Simulation summary

## Cu in Fm-3m, cleavage through a sheet of La on Cu sites in the (111) plane, 4.52 La per nm² or 1 per 4 primitive cells of the plane, neutral cell, cut between atomic planes 2.06 Å apart
RPBE on rescaled r2SCAN geometries results
remark: the same calculation in r2SCAN missed its lab check; the guests by themselves already part the crystal
change in the relaxed work of separation per La atom (its segregation energy from the crystal to the new surface, negative if it embrittles): -1.68 eV
relative change in the relaxed work of separation (from the pure crystal's): -51.9 %